Formula & System & Functional & Remark & Indium-115 quadrupolar coupling C_Q [MHz] \\
\hline
amorphous In-Ga-Zn oxide (In:Ga:Zn = 3:1:1) & In atom (bonded to 6 O; 3.91 Å from the defect) at interstitial H (charge -1; as H on metal; nearest metals In at 1.8 Å, Zn at 1.9 Å, Ga at 2.7 Å, In at 2.9 Å and In at 3.3 Å) & HSE06 on r²SCAN geometries & such values missed their lab check, which had only other elements; a learned potential made the glass; usually not the lowest form at this charge & 305 \\